Simulation summary

Formula  Symmetry  Case  Method  Result
MoSc$_{2}$O$_{6}$  P4$_{2}$/mnm, #136  300 K  r2SCAN meta-GGA  frequency below which heat is carried in 100 nm grains (50%) 112 cm-1; frequency below which heat is carried in 100 nm grains (90%) 257 cm-1
potassium hydrogen selenite  P-1, #2  300 K  r2SCAN meta-GGA  frequency below which heat is carried in 100 nm grains (90%) 192 cm-1